Simulation summary

Crystal  Case  Theory  Remark  Result
hydroxylated α-cristobalite SiO2(101) (single silanols, 4.9 OH/nm²)  C atom (in C6H14O3V; bonded to H, O and 2 C; one of 2 alike) of the adsorbed product of the step O-H* + VO(OiPr)3 → O-VO(OiPr)2* + iPrOH, adsorbate coverage of 0.61 per nm²  HSE06 ΔSCF on r²SCAN+rVV10 geometries  its lab check passed, but had no case like this; the product may have lower forms  BE(C 1s) relative to E_vac of the surface prior to adsorption (single-line experimental calibration) 292.26 eV
Ru(0001)-p(2×2)-O (θ = 1/4, hcp sites)  C atom (bonded to 3 H and C; one of 3 alike) of intact adsorbed tBuCOOH, adsorbate coverage of 0.99 per nm²  RPBE ΔSCF on r²SCAN+rVV10 geometries  its lab check passed, but had no case like this; the hole is probably overscreened in this small cell; a charge-transfer final state, so the main line may lie higher  C 1s core-electron binding energy (CEBE) from EF on a scale anchored to one measured line 285.50 eV
hydroxylated alpha-phase Al2O3 (0001) with 15.3 × 10¹⁴ bridging OH groups per cm²  C atom (bonded to H and 2 C; one of 5 alike) of intact adsorbed MgCp2, adsorbate coverage of 0.73 per nm²  PBEsol ΔSCF on r²SCAN+rVV10 geometries  its lab check passed, but had no case like this; partly dissociated, with a bond stretched by over 18%  BE(C 1s) relative to E_vac of the surface prior to adsorption (single-line experimental calibration) 287.34 eV
pristine Mo(110)  C atom (bonded to O and Ru, and to 3 Mo of the surface) of intact adsorbed RuCpEt(CO)2, adsorbate coverage of 0.89 per nm²  PBEsol ΔSCF on r²SCAN+rVV10 geometries  its lab check passed, but had no case like this  C 1s core-electron binding energy (CEBE) from EF on a scale anchored to one measured line 284.93 eV